{"compound": "Co3Ge", "space_group": "Fm-3m", "method": "PBEsol+DMFT", "maximum PM-phase persistent d-shell moment [μ_B]": 1.752, "highest instantaneous on-site magnetic moment of the d electrons [μ_B]": 1.919, "effective mass enhancement": 2.772}
{"compound": "Co2Lu2LaB2O3", "space_group": "#139", "method": "PBEsol+DMFT", "maximum PM-phase persistent d-shell moment [μ_B]": 0.057, "highest instantaneous on-site magnetic moment of the d electrons [μ_B]": 1.342, "effective mass enhancement": 1.096}
{"compound": "MnB", "space_group": "Cmcm", "method": "PBEsol+DMFT", "maximum PM-phase persistent d-shell moment [μ_B]": 1.083, "highest instantaneous on-site magnetic moment of the d electrons [μ_B]": 2.148, "effective mass enhancement": 2.661}
{"compound": "PtNiAl3", "space_group": "#156", "method": "PBEsol+DMFT", "maximum PM-phase persistent d-shell moment [μ_B]": 0.019, "highest instantaneous on-site magnetic moment of the d electrons [μ_B]": 0.946, "effective mass enhancement": 1.052}
{"compound": "CrMo2W2C5", "space_group": "#6", "system": "Amm2 site ordering, fraction of unlike pairs = 0%", "method": "PBEsol+DMFT", "maximum PM-phase persistent d-shell moment [μ_B]": 0.092, "highest instantaneous on-site magnetic moment of the d electrons [μ_B]": 1.858, "effective mass enhancement": 1.073}
{"compound": "SnTi3", "space_group": "#59", "method": "PBEsol+DMFT", "maximum PM-phase persistent d-shell moment [μ_B]": 0.272, "highest instantaneous on-site magnetic moment of the d electrons [μ_B]": 1.694, "effective mass enhancement": 1.294}
{"compound": "Mo3Ti4", "space_group": "#8", "system": "-2% equibiaxial strain in (010)", "method": "PBEsol+DMFT", "maximum PM-phase persistent d-shell moment [μ_B]": 0.182, "highest instantaneous on-site magnetic moment of the d electrons [μ_B]": 1.754, "effective mass enhancement": 1.157}
{"compound": "NiRbCsI5", "space_group": "#44", "method": "PBEsol+DMFT", "maximum PM-phase persistent d-shell moment [μ_B]": 1.187, "highest instantaneous on-site magnetic moment of the d electrons [μ_B]": 1.494}
{"compound": "AlRh7", "space_group": "#225", "method": "PBEsol+DMFT", "maximum PM-phase persistent d-shell moment [μ_B]": 0.109, "highest instantaneous on-site magnetic moment of the d electrons [μ_B]": 1.342, "effective mass enhancement": 1.196}
{"compound": "Mn2Cd2SSe3", "space_group": "#1", "system": "under uniaxial strain of +2.4% in the [001] direction, other dimensions fixed", "method": "PBEsol+DMFT", "maximum PM-phase persistent d-shell moment [μ_B]": 4.830, "highest instantaneous on-site magnetic moment of the d electrons [μ_B]": 4.848}
{"compound": "W2RuPt9", "space_group": "P4/mmm", "method": "PBEsol+DMFT", "maximum PM-phase persistent d-shell moment [μ_B]": 0.650, "highest instantaneous on-site magnetic moment of the d electrons [μ_B]": 1.679, "effective mass enhancement": 1.166}
{"compound": "pyrochlore V2Y2O7", "system": "at 1.5 GPa", "method": "PBEsol+DMFT", "maximum PM-phase persistent d-shell moment [μ_B]": 0.979, "highest instantaneous on-site magnetic moment of the d electrons [μ_B]": 1.520}
{"compound": "Ni3S2", "space_group": "Cmcm", "method": "PBEsol+DMFT", "maximum PM-phase persistent d-shell moment [μ_B]": 0.210, "highest instantaneous on-site magnetic moment of the d electrons [μ_B]": 1.048, "effective mass enhancement": 1.658}
{"compound": "Mn2GeSn", "space_group": "P4/mmm", "system": "on the lattice of Mn2GeAl", "method": "PBEsol+DMFT", "maximum PM-phase persistent d-shell moment [μ_B]": 0.695, "highest instantaneous on-site magnetic moment of the d electrons [μ_B]": 1.996, "effective mass enhancement": 1.758}
{"compound": "Sn2GaFe5", "space_group": "#139", "method": "PBEsol+DMFT", "maximum PM-phase persistent d-shell moment [μ_B]": 2.366, "highest instantaneous on-site magnetic moment of the d electrons [μ_B]": 2.615}
{"compound": "GaCo4Ni3", "space_group": "#123", "method": "PBEsol+DMFT", "maximum PM-phase persistent d-shell moment [μ_B]": 0.895, "highest instantaneous on-site magnetic moment of the d electrons [μ_B]": 1.617, "effective mass enhancement": 2.360}
{"compound": "CrB-type CoY", "space_group": "#63", "method": "PBEsol+DMFT", "maximum PM-phase persistent d-shell moment [μ_B]": 0.270, "highest instantaneous on-site magnetic moment of the d electrons [μ_B]": 1.460, "effective mass enhancement": 1.411}
{"compound": "CrS2", "space_group": "#42", "system": "fixed VS2 cell", "method": "PBEsol+DMFT", "maximum PM-phase persistent d-shell moment [μ_B]": 0.230, "highest instantaneous on-site magnetic moment of the d electrons [μ_B]": 1.997}
{"compound": "α-V2O5", "space_group": "Pmmn", "system": "+2.25% shear strain between [010] and [001]", "method": "PBEsol+DMFT", "maximum PM-phase persistent d-shell moment [μ_B]": 0.036, "highest instantaneous on-site magnetic moment of the d electrons [μ_B]": 1.462}
{"compound": "MoW2SiC4", "space_group": "#156", "system": "P3m1 site ordering, fraction of unlike pairs = 20%", "method": "PBEsol+DMFT", "maximum PM-phase persistent d-shell moment [μ_B]": 0.176, "highest instantaneous on-site magnetic moment of the d electrons [μ_B]": 1.758, "effective mass enhancement": 1.067}
{"compound": "Cd3Ru2Y", "space_group": "#191", "method": "PBEsol+DMFT", "maximum PM-phase persistent d-shell moment [μ_B]": 0.306, "highest instantaneous on-site magnetic moment of the d electrons [μ_B]": 1.495, "effective mass enhancement": 1.280}
{"compound": "MnTe", "space_group": "#87", "system": "fixed NiTe cell", "method": "PBEsol+DMFT", "maximum PM-phase persistent d-shell moment [μ_B]": 3.275, "highest instantaneous on-site magnetic moment of the d electrons [μ_B]": 3.476}
{"compound": "Mo", "method": "PBEsol+DMFT", "maximum PM-phase persistent d-shell moment [μ_B]": 0.093, "highest instantaneous on-site magnetic moment of the d electrons [μ_B]": 1.751, "effective mass enhancement": 1.101}
{"compound": "Al5CoPt4", "space_group": "#123", "method": "PBEsol+DMFT", "maximum PM-phase persistent d-shell moment [μ_B]": 0.365, "highest instantaneous on-site magnetic moment of the d electrons [μ_B]": 1.357, "effective mass enhancement": 1.316}
{"compound": "CaRu2BPb2", "space_group": "#123", "method": "PBEsol+DMFT", "maximum PM-phase persistent d-shell moment [μ_B]": 0.074, "highest instantaneous on-site magnetic moment of the d electrons [μ_B]": 1.445, "effective mass enhancement": 1.087}
{"compound": "FeCo3Pt", "space_group": "P21/m", "system": "at 8 GPa", "method": "PBEsol+DMFT", "maximum PM-phase persistent d-shell moment [μ_B]": 2.202, "highest instantaneous on-site magnetic moment of the d electrons [μ_B]": 2.589}
{"compound": "Pt3NbSe6Te2", "space_group": "#156", "method": "PBEsol+DMFT", "maximum PM-phase persistent d-shell moment [μ_B]": 0.427, "highest instantaneous on-site magnetic moment of the d electrons [μ_B]": 1.773, "effective mass enhancement": 1.190}
{"compound": "MnCo7", "space_group": "P-6m2", "method": "PBEsol+DMFT", "maximum PM-phase persistent d-shell moment [μ_B]": 1.549, "highest instantaneous on-site magnetic moment of the d electrons [μ_B]": 2.537, "effective mass enhancement": 2.000}
{"compound": "Fe3Si", "space_group": "Fm-3m", "system": "-3% uniaxial strain along [111]", "method": "PBEsol+DMFT", "maximum PM-phase persistent d-shell moment [μ_B]": 2.275, "highest instantaneous on-site magnetic moment of the d electrons [μ_B]": 2.561}
{"compound": "In2Ni3Se2", "space_group": "#166", "system": "-1% equibiaxial strain in (0001)", "method": "PBEsol+DMFT", "maximum PM-phase persistent d-shell moment [μ_B]": 0.071, "highest instantaneous on-site magnetic moment of the d electrons [μ_B]": 0.979, "effective mass enhancement": 1.300}
{"compound": "Cu2Fe3Ir3", "space_group": "#65", "method": "PBEsol+DMFT", "maximum PM-phase persistent d-shell moment [μ_B]": 2.486, "highest instantaneous on-site magnetic moment of the d electrons [μ_B]": 2.723}
{"compound": "Ni2PtMn", "space_group": "#123", "system": "at 2.5 GPa", "method": "PBEsol+DMFT", "maximum PM-phase persistent d-shell moment [μ_B]": 3.644, "highest instantaneous on-site magnetic moment of the d electrons [μ_B]": 3.792}